DFT results

formula, space group, case, measured, method, result
ZnGeTe₂, P3m1, -, -, "r2SCAN, of the electrons alone, at long wavelengths", birefringence δ 0.467; refr. index 3.781
CaAlSiH, P3m1, -, -, DFT-HSE06, calculated minimum direct energy gap 1.70 eV; density ρ 2.29 g/cm^3
In₃P₂SBr, Pmn2₁, -, -, r2SCAN+rVV10, average electron effective mass 0.17 mₑ
HgCd(CO₃)₂, P2, -, -, DFT-r2SCAN, cell volume per atom 12 Å³/atom
SrP, P-62m, -, -, DFT-r2SCAN, ΔE_f -1.3 eV/atom
KTlWO4, P-1, -, -, r2SCAN+rVV10, calculated electronic band gap 4.3 eV
Ga3Al, Cm, -, -, DFT-r2SCAN, cell volume per atom 19 Å³/atom
Ta₄Ni₄GeSi₃, Pm, -, -, DFT-r2SCAN, "α_V/3 at 300 K (r2SCAN, full QHA) 7.7 ppm/°C; degree of cancellation of the positive thermal expansivity contribution by negative-γ phonon modes at T = 300 K (r2SCAN meta-GGA) 0.0 %; thermal expansion mismatch (r2SCAN mean α_L over 300–1000 K vs. 8 × 10⁻⁶/K) 0.1 ppm/°C"
rock salt LuBi, -, -, -, PBEsol with the coupling to phonons, electronic heat capacity coefficient γ_el 0.82 mJ/(mol K²)
Na5Mg2AlF12, R3, -, -, DFT-r2SCAN, magnetic moment 0.0 μ_B/atom
Na2MgHgSb2, P-4m2, -, -, DFT-r2SCAN, density ρ 5.12 g/cm^3; E_coh 1.99 eV/atom
Mg₂CdIn, I4/mmm, -, -, DFT-r2SCAN, density ρ 5.23 g/cm^3; energy above the convex hull of competing phases 5 meV per atom; E_coh 1.84 eV/atom; Fermi-level density of states 0.34 per eV per atom
MoO3·H2O, P21, -, -, a fit to the RPA's screening (on r2SCAN's bands), screening parameter 1.33 Å⁻¹
CaB₄O₇, R3̄, -, -, r2SCAN+rVV10, density ρ 2.68 g/cm^3; energy above the convex hull of competing phases 76 meV per atom; E_coh 6.72 eV/atom
AlBS₄, C2/m, -, -, DFT-r2SCAN, magnetic moment 0.0 μ_B/atom
K3Pd2AuH7, Pmmm, "wavelength: 633, thickness: 10", -, "r2SCAN+rVV10, from the optical spectrum", "ω_p,intra 4.89 eV"
Rb₂TiO₃, Cmcm, -, -, DFT-r2SCAN, average electron effective mass 1.51 mₑ
CsTiReN₄, P6₃, temperature: 300, -, "Boltzmann equation in PET-OMAD, on a structure that the potential relaxed and DFT didn't", "mean phonon thermal conductivity κ_ph at 300 K from the Peierls-Boltzmann equation with a learned interatomic potential 1.64 W/(m K); lattice thermal conductivity (LTC) along the highest-LTC direction, MLFF-based BTE, 300 K 2.05 W/(m K); smallest principal value of the MLIP-based BTE lattice thermal conductivity tensor at 300 K 1.43 W/(m K); κ_L,max/κ_L,min at 300 K (MLIP, BTE) 1.43; isotropic average of κ_l at 300 K in the absence of isotopic disorder (MLFF-based Boltzmann transport calculation) 1.68 W/(m K); phonon ⟨Γ/ω⟩ at 300 K (MLIP, BTE) 4.9 %"
Co₃SiP₅, Pmn2₁, -, -, DFT-r2SCAN, ΔE_f -0.4 eV/atom
tetragonal SrTiO3, I4/mcm, -, "SrTiO3 (tausonite, cubic perovskite, Pm-3m): density 5.12 g/cm³", DFT-r2SCAN, density ρ 5.11 g/cm^3; energy above the convex hull of competing phases -47 meV per atom; E_coh 6.45 eV/atom
SrMg3Tl, P4/nmm, -, -, DFT-r2SCAN, solar-weighted absorptance of a planar surface 32 %; localised surface plasmon Q factor (−ε_1/ε_2) for 300 nm light 2.34; power reflection coefficient at 300 nm 76 %; daylight transmittance at a film thickness of 10 nm 19 %
MgZnGa, Imm2, "wavelength: 300, thickness: 10", -, DFT-PBEsol, minimum plasma energy over polarizations 8.33 eV; median-to-maximum ratio of the plasma frequencies along the three principal axes 0.95; power reflection coefficient at 300 nm 89 %; localised surface plasmon Q factor (−ε_1/ε_2) for 300 nm light 4.70; L* colour parameter 95; a* -1
SrInGaTe₄, I4̄, -, -, DFT-HSE06, magnetic moment 0.0 μ_B/atom
Sn4P3, R-3m, -, -, DFT-r2SCAN, magnetic moment 0.0 μ_B/atom
LuTc₄P₂, Cmmm, -, -, DFT-r2SCAN, transport spin polarisation P_t (negative for minority spin) 0.0 %
CsCl-type LuPd, -, -, -, DFT-r2SCAN, "volume-normalized absorption cross-section of a small spherical particle in water, averaged over λ = 700–1350 nm 4.8 μm² per μm³; volume-normalized absorption cross-section of a small spherical particle in water, averaged over λ = 400–700 nm 38.7 μm² per μm³"
SnCl₄, P4̄3m, -, -, DFT-HSE06, calculated electronic band gap 4.1 eV
half-Heusler ZrPtSn, -, -, -, DD-r2SCANH with spin-orbit coupling, "DD-r²SCANH direct–fundamental gap difference E_g,dir − E_g 0.97 eV"
TiBCl, P3̄m1, -, -, DFT-PBEsol, calculated electronic band gap 0.0 eV
SrCa₂C₃S, P2₁, -, -, DFT-r2SCAN, density ρ 3.07 g/cm^3; energy above the convex hull of competing phases 78 meV per atom
GaSb, I4̄m2, -, "GaSb (zincblende, F-43m): band gap 0.67 eV (300 K)", DFT-r2SCAN, calculated electronic band gap 0.0 eV
Ga₃Po₂Br₅, P1, -, -, DFT-HSE06, calculated minimum direct energy gap 2.27 eV